Relaxed structures from a DFT study of cleavage through a sheet of interstitial O in the (001) plane of MoSi2 (I4/mmm); C11b structure, 2.44 O per nm² or 1 per 4 primitive cells of the plane, neutral cell, cut between atomic planes 1.33 Å apart, with Si outermost on both sides

They can include metastable forms, forms that only their symmetry keeps from distorting, and reference structures, such as a clean host or a free molecule. Many lattices were held, and may come from another functional. Learned potentials proposed many of the starting structures, and made any amorphous part.

A slab (12 Mo, 1 O and 24 Si atoms), relaxed in r2SCAN with the first 12 atoms held:
37
Lattice="6.4041 0 0 0 6.4041 0 0 0 22.9" pbc="T T F"
Si 1.601 1.601 10.159
Si 4.804 1.601 10.159
Si 1.601 4.803 10.159
Si 4.804 4.803 10.159
Mo 0 0 11.446
Mo 3.203 0 11.446
Mo 0 3.202 11.446
Mo 3.203 3.202 11.446
Si 1.601 1.601 12.734
Si 4.804 1.601 12.734
Si 1.601 4.803 12.734
Si 4.804 4.803 12.734
Si 0 0 6.366
Si 3.203 0 6.358
Si 0 3.202 6.358
Si 3.203 3.202 6.361
Mo 1.602 1.602 7.569
Mo 4.803 1.602 7.569
Mo 1.602 4.803 7.569
Mo 4.803 4.803 7.569
Si 0 0 8.849
Si 3.203 0 8.845
Si 0 3.202 8.845
Si 3.203 3.202 8.85
Si 3.203 0 14.029
Si 0 3.202 14.029
Si 0 0 14.053
Si 3.203 3.202 14.084
Mo 1.597 1.596 15.322
Mo 4.808 1.596 15.322
Mo 1.597 4.808 15.322
Mo 4.808 4.808 15.322
Si 3.203 0 16.475
Si 0 3.202 16.475
Si 3.203 3.202 16.639
Si 0 0 16.67
O 0 0 18.215

A slab (12 Mo, 1 O and 24 Si atoms), relaxed in r2SCAN with the first 12 atoms held:
37
Lattice="6.4041 0 0 0 6.4041 0 0 0 22.9" pbc="T T F"
Si 1.602 1.6 10.159
Si 4.804 1.6 10.159
Si 1.602 4.803 10.159
Si 4.804 4.803 10.159
Mo 0.001 -0.001 11.446
Mo 3.203 -0.001 11.446
Mo 0.001 3.202 11.446
Mo 3.203 3.202 11.446
Si 1.602 1.6 12.734
Si 4.804 1.6 12.734
Si 1.602 4.803 12.734
Si 4.804 4.803 12.734
Si 0.001 3.204 6.358
Si 3.203 3.205 6.359
Si 0.001 6.401 6.358
Si 3.203 6.4 6.359
Mo 1.602 1.6 7.567
Mo 4.803 1.6 7.566
Mo 1.603 4.803 7.576
Mo 4.804 4.803 7.576
Si 0.001 0.003 8.846
Si 3.203 0.003 8.848
Si 0.001 3.198 8.846
Si 3.203 3.198 8.848
Si 6.399 3.21 14.044
Si 6.399 6.395 14.044
Si 3.205 3.25 14.07
Si 3.205 6.355 14.07
Mo 1.622 1.6 15.234
Mo 4.772 1.6 15.252
Mo 4.855 4.803 15.411
Mo 1.543 4.803 15.453
Si 0.011 0.228 16.594
Si 0.011 2.973 16.594
Si 3.206 3.215 16.587
Si 3.206 6.39 16.587
O 0.217 1.6 17.665

A periodic cell of the crystal with a sheet of the guest (12 Mo, 1 O and 24 Si atoms), relaxed in r2SCAN with its height free:
37
Lattice="6.4041 0 0 0 6.4041 0 -1.601 -1.601 11.8802" pbc="T T T"
Si 3.321 0 0.581
Si 6.299 -0.001 0.583
Si -0.004 3.203 0.683
Si 3.219 3.201 0.681
O 1.61 -0.003 1.064
Mo 4.81 1.576 1.964
Mo 4.809 4.827 1.965
Mo 1.607 1.751 2.125
Mo 1.608 4.65 2.127
Si 0.017 0 3.353
Si 3.197 -0.001 3.352
Si -0.002 3.199 3.36
Si 3.218 3.2 3.359
Si 1.607 1.609 4.672
Si 4.809 1.593 4.666
Si 1.608 4.793 4.669
Si 4.81 4.81 4.662
Mo 0.001 -0.002 5.968
Mo 3.214 -0.005 5.965
Mo -0.013 3.204 5.976
Mo 3.227 3.205 5.972
Si 1.612 1.602 7.241
Si 4.805 1.599 7.247
Si 1.608 4.8 7.243
Si 4.808 4.805 7.251
Si 0.009 -0.016 8.571
Si 3.208 -0.019 8.577
Si 0.006 3.218 8.572
Si 3.209 3.22 8.579
Mo 1.633 1.599 9.85
Mo 4.785 1.6 9.85
Mo 1.603 4.803 9.93
Mo 4.814 4.803 9.929
Si 0.006 0.134 11.088
Si 0.006 3.068 11.086
Si 3.21 0.06 11.174
Si 3.208 3.141 11.174
